Simulation summary

1. CoPuBr6 (C2/m, no. 12): r2SCAN+U+rVV10 modulus of the Co atomic spin moment with SO coupling 2.65 μB, modulus of the Pu atomic spin moment with SO coupling 3.82 μB
2. FrMgNiF6 (Imma, no. 74): r2SCAN+U modulus of the Ni atomic spin moment with SO coupling 0.90 μB
3. Ba2AcNpO6 (P21/c, no. 14): r2SCAN+U modulus of the Np atomic spin moment with SO coupling 1.72 μB
4. Zr10VBi5 (I422, no. 97): DFT (r2SCAN) modulus of the V atomic spin moment with SO coupling 1.78 μB
5. Sr2AgNpO6 (C2/m, no. 12): DFT (r2SCAN) modulus of the Ag atomic spin moment with SO coupling 0.40 μB, modulus of the Np atomic spin moment with SO coupling 1.00 μB
6. Sr2FeIr2 (Immm, no. 71): DFT (r2SCAN) modulus of the Fe atomic spin moment with SO coupling 3.03 μB, modulus of the Ir atomic spin moment with SO coupling 0.16 μB, net spin magnetisation including spin-orbit coupling 0.29 μB per formula unit
7. trirutile cobalt antimonate: r2SCAN+U modulus of the Co atomic spin moment with SO coupling 2.61 μB
8. Tl2CuBr4 (P4/mmm, no. 123): r2SCAN+U+rVV10 modulus of the Cu atomic spin moment with SO coupling 0.44 μB
9. RbPuO3 (Pm-3m, no. 221): r2SCAN+U modulus of the Pu atomic spin moment with SO coupling 2.61 μB
10. Li3MnSb4O12 (P1, no. 1): r2SCAN+U modulus of the Mn atomic spin moment with SO coupling 4.12 μB
11. Mg5MnSb4 (P3m1): r2SCAN+rVV10 modulus of the Mn atomic spin moment with SO coupling 4.28 μB
12. Tl2CuCrSe4 (C2/c, no. 15): r2SCAN+rVV10 modulus of the Cr atomic spin moment with SO coupling 1.58 μB, net spin magnetisation including spin-orbit coupling 1.00 μB per formula unit
13. Co3Pt12Zn (P4/mmm, no. 123): DFT (r2SCAN) modulus of the Co atomic spin moment with SO coupling 2.28 μB, net spin magnetisation including spin-orbit coupling 8.73 μB per formula unit
14. RaMoO3 (P4/mmm, no. 123): r2SCAN+U modulus of the Mo atomic spin moment with SO coupling 1.10 μB
15. HfMnIr2 (Pmmm, no. 47): DFT (r2SCAN) modulus of the Mn atomic spin moment with SO coupling 3.98 μB
16. La2CoPtN (P4/mmm, no. 123): DFT (r2SCAN) modulus of the Co atomic spin moment with SO coupling 1.47 μB
17. PuSeS (P21/c, no. 14): DFT (r2SCAN) modulus of the Pu atomic spin moment with SO coupling 4.62 μB, net spin magnetisation including spin-orbit coupling 4.89 μB per formula unit
18. Cs2PaI5Cl (I4mm, no. 107): r2SCAN+rVV10 modulus of the Pa atomic spin moment with SO coupling 0.87 μB
19. Mg2HfAu3 (P4/mmm, no. 123): DFT (r2SCAN) modulus of the Hf atomic spin moment with SO coupling 0.31 μB
20. Ni3Ir2Pt2 (C2/m, no. 12): DFT (r2SCAN) modulus of the Ni atomic spin moment with SO coupling 0.88 μB, modulus of the Ir atomic spin moment with SO coupling 0.40 μB, modulus of the Pt atomic spin moment with SO coupling 0.27 μB, net spin magnetisation including spin-orbit coupling 3.80 μB per formula unit
21. Rb3Y3PuO8 (R-3m): DFT (r2SCAN) modulus of the Pu atomic spin moment with SO coupling 3.36 μB, net spin magnetisation including spin-orbit coupling 3.83 μB per formula unit
22. Cr2PdPt6 (C2/m, no. 12): DFT (r2SCAN) modulus of the Cr atomic spin moment with SO coupling 3.05 μB
23. Tl2Ba2CuO6 (I4/mmm): DFT (r2SCAN) modulus of the Cu atomic spin moment with SO coupling 0.46 μB
24. VNiIr2 (P4/mmm, no. 123): DFT (r2SCAN) modulus of the V atomic spin moment with SO coupling 0.36 μB, modulus of the Ni atomic spin moment with SO coupling 0.30 μB, modulus of the Ir atomic spin moment with SO coupling 0.18 μB, net spin magnetisation including spin-orbit coupling 0.25 μB per formula unit
25. Bi2NiPdO6 (P21/c, no. 14): r2SCAN+U modulus of the Ni atomic spin moment with SO coupling 1.65 μB
26. YAcCr2O8 (F222, no. 22): r2SCAN+U modulus of the Cr atomic spin moment with SO coupling 0.78 μB, net spin magnetisation including spin-orbit coupling 2.00 μB per formula unit
27. Na2AcPuTe4 (P2/m, no. 10): r2SCAN+rVV10 modulus of the Pu atomic spin moment with SO coupling 4.80 μB, net spin magnetisation including spin-orbit coupling 4.87 μB per formula unit
28. TaMnRu2 (Fm-3m, no. 225): DFT (r2SCAN) modulus of the Mn atomic spin moment with SO coupling 3.82 μB, modulus of the Ru atomic spin moment with SO coupling 0.25 μB
29. Tl2Np2ZrSe6 (C2/m): r2SCAN+rVV10 modulus of the Np atomic spin moment with SO coupling 3.54 μB, net spin magnetisation including spin-orbit coupling 7.75 μB per formula unit
30. SrCrSn(PO4)3 (R-3, no. 148): r2SCAN+U modulus of the Cr atomic spin moment with SO coupling 2.44 μB
31. Sr2CrHfO6 (I4/m): r2SCAN+U modulus of the Cr atomic spin moment with SO coupling 1.66 μB
32. CrUSe3 (Pnma, no. 62): DFT (r2SCAN) modulus of the Cr atomic spin moment with SO coupling 3.28 μB, modulus of the U atomic spin moment with SO coupling 2.24 μB, net spin magnetisation including spin-orbit coupling 5.89 μB per formula unit